Compound & Symmetry & System & Theory & Distance from tantalum to the furthest atom in its first coordination sphere [angstrom] & Strain perpendicular to the (100) plane [%] \\
\hline
Ge1 Si3 Ta1 W3 & Pmm2 & -1.6% biaxial strain in the (100) plane & PBEsol & 2.933 & 1.755 \\